Computed values

compound	symmetry	case	theory	remark	result
Ta-Cu-Zn compound TaCu2Zn3	#123	(110)-oriented surface, 6.0-Å-thick slab	HSEsol+SOC	-	computed VBM–CBM gap 0.0 eV
Ir8Te5S7	#1	-	DFT (LDA)	doubtful: it includes the strain energy of another functional's geometry	ΔH_mix relative to Ir2S3 (Pbcn) and Ir2Te3 (Pbcn) 210.3 meV atom⁻¹
RbBrCl2	P63/mmc	neutral Br vacancy, 32-atom cell	DFT-r2SCAN	-	avg. 1NN radial relaxation around the defect (+ outward, − inward) 0.080 Å; largest displacement magnitude among host-lattice atoms 0.139 Å
D022 Al3Nb	#139	-	DFT-PBEsol	-	D(E) averaged from about 0.4 eV below to about 0.4 eV above E_F 0.180 states/eV per atom
CaInVF6 (calcium indium vanadium fluoride)	#149	-	DFT-PBEsol	-	cell parameter a 5.663 Å; lattice constant c 5.655 Å
Au-Cu-In compound AuCu2In	#119	point defect Pt_Au, substitution level 1/9	r²SCAN+SOC	doubtful: it includes the strain energy of another functional's geometry	energy of substitution -0.6 eV
Ca5MgTe6 (calcium magnesium telluride)	#12	-	SevenNet-l3i5 (machine-learned potential)	-	volume 32 Å3/atom
NbCr2Se6	-	neutral Se vacancy (next to 2 Cr and 1 Nb) in a sheet, 27-atom cell	DFT (LDA)	doubtful: the result may have an error that comes from the set-up or the analysis	work function Φ 5.3 eV
InGaF6	R-3	(11-20) surface, 12.9 Å film	DFT (LDA)	doubtful: it includes the strain energy of another functional's geometry	surface formation energy 0.9 J m⁻²
Mn-Co compound Mn3Co	#194	-	DFT (LDA)	-	D(E) averaged from about 0.4 eV below to about 0.4 eV above E_F 1.125 states/eV per atom
YAl6	P4/nbm	Sr substituting for Y, 1 in 4	r²SCAN+D3(BJ)	doubtful: it includes the strain energy of another functional's geometry	energy of substitution 1.1 eV
Pb5S2SeTe2	#5	point defect As_S (site 1 of 2), substitution level 1/6	LAK	doubtful: it includes the strain energy of another functional's geometry	energy of substitution 2.0 eV
TiTa2VSi8	C2	neutral Ta vacancy, 36-atom cell	rev-vdW-DF2	-	D(E) averaged from about 0.4 eV below to about 0.4 eV above E_F 0.415 states/eV per atom
Al3InP3Sb	#160	-	DFT-HSE06	-	computed VBM–CBM gap 1.1 eV
rock-salt TiC	-	point defect Si_C, substitution level 1/27	MS0	-	D(E) averaged from about 0.4 eV below to about 0.4 eV above E_F 0.141 states/eV per atom
Ba3V2O8 (barium vanadium oxide)	#166	point defect Ge_V, substitution level 1/8	MS-PBEl	doubtful: it includes the strain energy of another functional's geometry	energy of substitution 5.3 eV